Calculated properties

## MgLu3Y2 (P4/mmm)
PBEsol results
crystal density: 7.224 g/cc
⟨dNN⟩: 3.351 Å
a: 3.449 Å
lattice parameter c: 14.05 Å
mean distance d_avg of the 12 nearest atoms from the Lu site: 3.404 Å